As1 Cu3 S2 (#44)
functional: DFT (r2SCAN)
net spin moment: 0.00 Bohr magnetons per atom

Al4 Be1 Mg1 Mn2 Mo3 O16 (#156)
functional: hybrid DFT (HSE06)
net spin moment: 0.00 Bohr magnetons per atom